compound & space group & theory & ΔE$_f$ [eV per atom] \\
\hline
Pt$_2$Ga & P6$_3$/mmc & r2SCAN+SOC & -0.48 \\
Pb2Sn2STe3 & P4mm & DFT (PBEsol) & -0.31 \\
Pb$_5$SnS$_5$Te & P3m1 & BEEF-vdW & -0.52 \\
HfS$_2$Se$_2$Ta & P-3m1 & DFT-LDA & -1.34 \\